At the r2SCAN+rVV10 level, the (031) surface of Ca2LaIr in Pnma shows an E_vac − E_F of 2.8 eV.

According to r²SCAN, NaTa4O8 in #8 has a modulus of rigidity (G) of 109 GPa and a Young's modulus of elasticity of 272 GPa.

According to r2SCAN+U, FeZrF6 in P-1 has a mass density of 3.49 g/cm³ and an energy above the convex hull of competing phases of 20 meV per atom.

According to the Wannier-Mott model (on r2SCAN's masses and permittivity), InRhO3 in Pnma (remark: by the Wannier-Mott model) has a calculated exciton binding energy included in the optical gap of 0.06 eV.

According to r2SCAN+rVV10, a (001)-oriented surface of InAlBi2 in #115 has an E_surf of 0.6 J m⁻².

At the the study of a defect (r2SCAN, against HSE06's band edges) level, Pd_Ti in Ti2ON2 in #1 shows a defect formation energy for a midgap Fermi level, minimized over the allowed atomic chemical potentials of 2.89 eV.

According to r²SCAN, Pb3(AsO4)2 in #166 has a r2SCAN electronic dielectric constant of 4.75.

According to DD-r2SCANH with spin-orbit coupling, hexagonal antiperovskite Ba3SbN in #194 has a minimum direct energy gap less the fundamental gap with the dielectric-dependent hybrid DD-r²SCANH of 0.00 eV.

According to r2SCAN+rVV10, a (13-1)-oriented surface of MnAlCl6 in #5 has an E_surf of 0.3 J m⁻².

According to HSE, SrPdF4 in #140 has a calculated energy gap of 3.6 eV.

At the r²SCAN level, the (02-21) surface of Hf2NiAl3 in R-3m (remark: on (02−21), C next to Al, Hf and Ni, O to Al and Hf) shows a final-state energy for CO dissociation onto adjacent sites (r2SCAN) of -4.36 eV.

At the r²SCAN level, a (100)-oriented surface of PbPtTe in #198 shows an E_vac − E_F of 4.5 eV.

At the HSE level, Ga2Al2SiO8 in C2/m shows a calculated energy gap of 5.4 eV.

According to r²SCAN, ScMn6GaSn5 in #187 has a mass density of 7.28 g/cm³, an energy above the convex hull of competing phases of 9 meV per atom, a cohesive energy of 3.45 eV/atom and a Fermi-level density of states of 0.61 per eV per atom.

According to r²SCAN, Tl2BaO2 in #166 has a mass density of 8.32 g/cm³, an energy above the convex hull of competing phases of 17 meV per atom and a cohesive energy of 3.89 eV/atom.

According to HSE06 with spin-orbit coupling where it matters, averaged at 300 K, over all directions, CdAsP in #33 has a ⟨m_h*⟩ (HSE06) of 0.76 m_e.

According to r²SCAN, YCu6Si2 in #123 has a modulus of rigidity (G) of 61 GPa and a Young's modulus of elasticity of 160 GPa.

According to r²SCAN, GaSe2 in #2 has a volume per atom of 27 Å³/atom.

At the r2SCAN+rVV10 level, HgGeS in #11 shows a mass density of 6.96 g/cm³, an energy above the convex hull of competing phases of 79 meV per atom and a cohesive energy of 2.73 eV/atom.

According to r²SCAN, Mn2Pd3 in #139 has a bulk modulus K of 147 GPa.

At the r²SCAN level, Ga4AsP3 in #215 shows a mass density of 4.45 g/cm³, an energy above the convex hull of competing phases of 6 meV per atom and a cohesive energy of 3.55 eV/atom.

According to LDA, the (111) surface of B2 NiGa in Pm-3m (no spin) has an E_surf of 1.6 J m⁻².

At the TASK level, cubic BaSnO3 in #221 shows a calculated E_g^dir − E_g (TASK) of 0.51 eV.

At the r2SCAN+U level, Ca4MnO5 in C2/m shows a volume per atom of 13 Å³/atom.

At the r²SCAN level, chekhovichite (Bi2Te2O5(TeO3)2) shows an energy of the self-trapped electron level below the conduction band edge of 2.82 eV, a self-trapping energy of the electron polaron of 0.90 eV and an electron self-trapping energy at a metal or metalloid site of 0.90 eV.

According to r2SCAN+rVV10, the (100) surface of Ca3SbBr3 in Pm-3m has an E_surf of 0.4 J m⁻².

According to HSE, AgMgGaSe3 in C2221 (carriers: holes) has a hole mass m_h along the lowest-mass direction with the HSE06 hybrid functional of 1.06 m_e, a m_h* in the heaviest direction (HSE06) of 1.26 m_e, an assured valence-band density of states effective mass at the HSE06 level of 0.94 m_e, a p-type Fermi surface complexity factor calculated with the HSE06 hybrid functional of 1.0, an assured hole Fermi surface complexity factor (HSE06) of 0.8 and a HSE06 minimum direct VB1–VB2 splitting near the VBM of 0.10 eV.

According to HSE, Ca2BeP2 in #36 has a total magnetic moment per atom of 0.0 μB/atom.

According to HSE, Sc7Al8WF48 in #148 has a calculated energy gap of 3.9 eV.

At the HSE level, KGaTe2 in #122 shows a calculated energy gap of 2.1 eV.

According to a calculation of effective masses (r2SCAN on HSE06's structure, without spin-orbit coupling), BaCu2SiS4 in P3121 has a conduction-band density of states effective mass of 0.27 m_e, a hole density-of-states effective mass of 2.58 m_e, an avg. m_h* of 2.08 m_e, a minimum energy separation to the next conduction band for states near the CBM of 0.09 eV, a m*_e along the lightest axis of 0.25 m_e and an electron effective mass in the heaviest direction of 0.31 m_e.

According to r²SCAN, Ca3CoRhO6 in #167 has a mass density of 4.85 g/cm³, an energy above the convex hull of competing phases of 53 meV per atom and a cohesive energy of 5.31 eV/atom.